DFT results

compound & space group & system & functional & avg. transverse strain ε$_T$ [%] \\
\hline
InGaNAs & R3m & -1% uniaxial strain along [0001] & PBE & 0.220 \\
CdZnO2 & P3m1 & -2% uniaxial strain along [0001] & PBEsol & 0.860 \\
NaNCO & R3m & +0.8% uniaxial strain along [0001] & PBE & -0.251 \\
tetragonal WSi2 & I4/mmm & +1.2% uniaxial strain along [110] & PBEsol & -0.156 \\
Ga$_7$N$_4$P$_3$ & R3m, no. 160 & +3% [0001] uniaxial strain & PBEsol & -0.692 \\
Sc$_2$AlN$_3$ & P$\bar{3}$m1, no. 164 & +2% [11$\bar{2}$0] uniaxial strain & PBEsol & -0.400 \\
h-ScN & P63/mmc & -1% uniaxial strain along [0001] & PBEsol & 0.231 \\
Cr2Se3 & R-3 & +0.75% uniaxial strain along [0001] & PBEsol & -0.212 \\
RbC$_8$ & P6/mmm, no. 191 & -1% [0001] uniaxial strain & LDA & 0.021 \\
GaInPSb & R3m, no. 160 & -1.6% [0001] uniaxial strain & PBEsol & 0.339 \\
NbMo$_3$C$_2$N$_2$ & P3m1, no. 156 & +1.6% [11$\bar{2}$0] uniaxial strain & PBEsol & -0.343 \\
Hf$_2$Ta$_5$C$_7$ & I4/mmm, no. 139 & +3% [110] uniaxial strain & PBE & -0.424 \\
Ni$_4$Zn & R$\bar{3}$m, no. 166 & -1.6% [0001] uniaxial strain & PBE & 0.446 \\
BiIn$_3$O$_6$ & R3, no. 146 & +1% [11$\bar{2}$0] uniaxial strain & PBE & -0.366 \\
Ba$_2$ZrTiO$_6$ & P4/mmm, no. 123 & +1.5% [110] uniaxial strain & r²SCAN & -0.345 \\
CuO & P4$_2$/mmc, no. 131 & -2% [110] uniaxial strain & PBE & 0.896 \\
CuAu-ordered InGaP$_2$ & P$\bar{4}$m2, no. 115 & -0.75% [110] uniaxial strain & PBEsol & 0.254 \\
NbP & I4$_1$md, no. 109 & +1.5% [001] uniaxial strain & PBE & -0.368 \\
Hf5C2N3 & I4/mmm & +1.2% uniaxial strain along [001] & PBEsol & -0.173 \\
MgZn$_3$O$_4$ & P$\bar{4}$m2, no. 115 & +1.5% [110] uniaxial strain & PBEsol & -0.650 \\
ZnGeSi₂N₄ & I4̄ & -2% uniaxial deformation along [001] & PBEsol & 0.764 \\
Lu & P63/mmc & -1.5% uniaxial strain along [0001] & PBE & 0.261 \\
V$_3$Sb$_2$Se$_3$ & P$\bar{6}$2m, no. 189 & +1.2% [0001] uniaxial strain & PBEsol & -0.263 \\
orthorhombic tridymite (SiO$_2$) & C222$_1$, no. 20 & +1.5% [100] uniaxial strain & PBE & 0.216 \\